Simulation summary

According to PET-OMat-S (machine-learned potential), BaP2Ti [R-3m] (in the BaHfP2 lattice) has a bulk modulus of 52 GPa.
According to PET-OMat-S (machine-learned potential), AuPd4Sc [F-43m] (in the ErAuPd4 lattice) has a bulk modulus of 118 GPa.
According to PBEsol, BaIn2 [P6/mmm] has a bulk modulus of 29 GPa.
According to PBEsol, Na2NbS4V [P-6m2] has a bulk modulus of 82 GPa.